Simulation summary

Q: What does GGA-PBE give for an atomically thin sheet of WSeS (remark: doubtful: it includes the strain energy of another functional's geometry)?
A: The alloy formation energy referenced to the corresponding WSe2 and WS2 sheets is -2.078 meV per atom.

Task: estimate the GGA-PBE result for a sheet of W3Se5S (remark: doubtful: it includes the strain energy of another functional's geometry).
Answer: alloy formation energy referenced to the corresponding WSe2 and WS2 sheets -0.014 meV per atom